According to r2SCAN, Ge4Si2Ti2W in C2 has a ΔH_f of -0.3 eV atom⁻¹.